Computed values

| Compound | Symmetry | Functional | Result |
|---|---|---|---|
| cubic In2Ni6C | Fm-3m | r2SCAN | nearest neighbours (Ni–C) 1.90 Å; nearest neighbours (Ni–In) 2.66 Å |
| Ba3Sr12Ca | P4/mmm | r2SCAN | nearest neighbours (Sr–Ca) 4.22 Å; nearest neighbours (Sr–Sr) 4.22 Å; nearest neighbours (Ba–Sr) 4.31 Å |
| orthorhombic AmNpO3 | Pnma | r2SCAN+U | nearest neighbours (Np–O) 2.26 Å; nearest neighbours (Am–O) 2.42 Å |
| orthorhombic IrSc3Ge3 | Pnma | r2SCAN | nearest neighbours (Ir–Ge) 2.44 Å; nearest neighbours (Ge–Ge) 2.51 Å; nearest neighbours (Sc–Ge) 2.73 Å |
| C15H20O3 | P-1 | r2SCAN+rVV10 | nearest neighbours (H–O) 0.97 Å; nearest neighbours (C–H) 1.08 Å; nearest neighbours (C–O) 1.22 Å; nearest neighbours (C–C) 1.39 Å |
| rhombohedral Tl3NaRb4Br8 | R-3m | r2SCAN+rVV10 | nearest neighbours (Na–Br) 3.14 Å; nearest neighbours (Tl–Br) 3.30 Å; nearest neighbours (Rb–Br) 3.36 Å |
| orthorhombic Sr2SiN2 | Cmce | r2SCAN | nearest neighbours (Si–N) 1.71 Å; nearest neighbours (Sr–N) 2.58 Å |
| monoclinic Pt8Mn2Hf | C2/m | r2SCAN | nearest neighbours (Mn–Pt) 2.70 Å; nearest neighbours (Hf–Pt) 2.78 Å |